* reduced-density amorphous InGaZnO4 (ρ = 5.53 g cm⁻³), O atom (neighbours Ga at 1.86 Å (which has 4 O), Zn at 1.94 Å (4 O), Zn at 2.06 Å (4 O), Zn at 2.09 Å (5 O); 2.32 Å from the defect) at an O vacancy (charge +2; the missing O was bonded to 1 In and 3 Zn; nearest metals Zn at 2.1 Å, In at 2.2 Å, Zn at 2.7 Å, Zn at 2.8 Å and Ga at 3.3 Å): HSE06 ΔSCF on r2SCAN geometries (remark: not checked against measurements; a learned potential made the glass; without the cell's charged background, about 0.2 eV higher per unit of positive charge) oxygen 1s core-level binding energy minus its mean value in the film without defects 0.90 eV
* [Hf(CHO2)(OH)3(H2O)2] in aqueous solution, distorted octahedral, singlet, ligand bound by 1 carboxyl O; ligand, in any protonation state: formate: ωB97M-V/SMD//B3LYP-D4 with no outer waters highest occupied MO energy -10.656 eV, lowest unoccupied molecular orbital (LUMO) energy (state may be diffuse) 0.674 eV, continuum solvation energy -161.8 kJ/mol, electric dipole moment (μ) 10.94 D
* gaseous IrCp(C2H4)⁻, doublet, anion of: (cyclopentadienyl)(ethylene)iridium: ωB97X-D3(BJ) length of the shortest bond between central Ir and ligand C 2.074 angstrom, longest center-to-ligand Ir–C distance 2.270 angstrom, C2H4-Ir-Cp angle 169 degrees
* dissociative electron ionisation of an isolated SiO molecule into Si⁺, neutral O and 2 outgoing electrons: PBE0-D3(BJ)//ωB97X-D3(BJ) (remark: not checked against measurements) reaction threshold energy from thermochemistry at 0 K 16.02 eV
* bare Mo(110), MoOF4 adsorbed on a full inhibitor layer of bis(dimethylamino)dimethylsilane (bound by SiMe2(NMe2)2 → SiC6H17N2* + ½ H2; 2.0 per nm²), 1.54 nm² cell: optB88-vdW//r2SCAN+rVV10 (remark: not checked against measurements; the inhibitors move aside, over an unknown barrier) ΔE_ads for the molecularly adsorbed state (negative = stable) -3.56 eV
* amorphous In-Ga-Zn oxide (In:Ga:Zn = 5:1:3), O atom (bonded to 3 In and 1 Zn; 3.02 Å from the defect) at an O vacancy (charge +2; the missing O was bonded to 3 In; nearest metals In at 2.1 Å, In at 2.4 Å, In at 2.5 Å, Ga at 3.1 Å and Zn at 3.5 Å): r²SCAN (remark: not checked against measurements; a learned potential made the glass; without the cell's charged background, about 0.2 eV higher per unit of positive charge; with the core hole its sign may differ) O 1s BE shift (initial state only) vs. mean O BE of the defect-free film 0.18 eV, O 1s binding energy shift in the initial-state approximation, relative to the same atom without the defect 0.16 eV
* Nb2N (P-31m, trigonal), Cu_N defect, the lowest of the inequivalent sites: r²SCAN Bader charge on Cu -1.38 e, atomic magnetic moment of copper 0.0 μB, defect relaxation volume 13.1 Å^3, closest Cu-Nb contact 2.38 angstrom
* CF3CF + H channel of gas-phase CF3CHF dissociation, parent molecule: 1,2,2,2-tetrafluoroethyl radical: ωB97M-V//ωB97X-D3(BJ) (remark: not checked against measurements) bond cleavage energy at 0 K 4.05 eV